tetragonal TiHfO4 (#119), (100) surface plane, 3.9 Å thick layer by PET-OMAD-S (machine-learned potential) => surface energy per unit area 0.75 J m⁻²
C54 TiSi2 (#70), (001) surface plane, 8.6 Å thick layer by PBE => surface energy per unit area 1.92 J m⁻²
tetragonal SrBaO2 (#123), (110) surface plane, 10.7 Å thick layer by PBEsol => surface energy per unit area 0.37 J m⁻²
In2GaSb3 (I-4m2), (100) surface, 4.6 Å film by PBE => surface energy per unit area 0.30 J m⁻²
moncheite (PtTe2), (11-20) surface plane, 4.1 Å thick layer by PBE (remark: doubtful: it includes the strain energy of another functional's geometry) => surface energy per unit area 0.63 J m⁻²
cubic RuAl2 (#225), (110) surface plane, 6.1 Å thick layer by PBEsol (remark: doubtful: it includes the strain energy of another functional's geometry) => surface energy per unit area 1.62 J m⁻²
Ni (Fm-3m), (111) surface, 4.1 Å film by PBE => surface energy per unit area 1.91 J m⁻² [experimental value: Ni (Fm-3m): mean surface energy 2.28 J/m²]
Nb2RuPt (P4/mmm), (110) surface, 8.1 Å film by LDA (remark: doubtful: it includes the strain energy of another functional's geometry) => surface energy per unit area 2.92 J m⁻²
monoclinic InSc2N3 (#11), (100) surface plane, 5.5 Å thick layer by PBE (remark: doubtful: it includes the strain energy of another functional's geometry) => surface energy per unit area 2.29 J m⁻²
wurtzite AlP, (11-20) surface plane, 3.9 Å thick layer by r2SCAN (remark: doubtful: it includes the strain energy of another functional's geometry) => surface energy per unit area 0.79 J m⁻²
Li2PdO2 (Immm), (010) surface, 3.8 Å film by SevenNet-l3i5 (machine-learned potential) => surface energy per unit area 0.59 J m⁻²
rhombohedral GaBSb2 (#160), (11-20) surface plane, 8.0 Å thick layer by SevenNet-0 (machine-learned potential) => surface energy per unit area 0.24 J m⁻²
rhombohedral Ga5As4Sb (#160), (11-20) surface plane, 4.1 Å thick layer by AM05 (remark: doubtful: it includes the strain energy of another functional's geometry) => surface energy per unit area 0.46 J m⁻²
orthorhombic W2Ti (#69), (100) surface plane, 7.8 Å thick layer by PBEsol => surface energy per unit area 3.35 J m⁻²
TiMoC (P3m1), (11-20) surface, 6.0 Å film by PBE => surface energy per unit area 3.02 J m⁻²
orthorhombic ZnCd2S2Se (#44), (010) surface plane, 6.1 Å thick layer by PET-OMAD-S (machine-learned potential) => surface energy per unit area 0.46 J m⁻²